Compound	Symmetry	experiment	Theory	Remark	Formation energy per atom [eV/atom]
GeTiCSn	R3m	-	DFT-LDA	-	0.3
CsW<sub>2</sub>P<sub>2</sub>	No. 139	-	DFT (PBE)	doubtful: it includes the strain energy of another functional's geometry	-0.2
NaLiFe<sub>2</sub>Sb<sub>2</sub>	No. 99	-	MACE-MPA-0 (machine-learned potential)	-	-0.1
Cd<sub>6</sub>S<sub>3</sub>Te<sub>2</sub>Se	No. 157	-	PET-OMAD-S (machine-learned potential)	-	-0.5
HfZrN<sub>2</sub>	No. 123	-	PET-MAD-S 1.6 (machine-learned potential)	-	-1.9
Ga<sub>5</sub>SbSe<sub>4</sub>Te<sub>5</sub>	No. 8	-	DFT (PBE)	doubtful: it includes the strain energy of another functional's geometry	-0.3
barium sulfite	No. 11	formation enthalpy = -281.9 kcal/mol (298 K)	DFT-LDA	-	-2.7
chromium monosilicide	No. 216	CrSi (P213): formation enthalpy = -15 kcal/mol (298 K)	AM05	-	1.2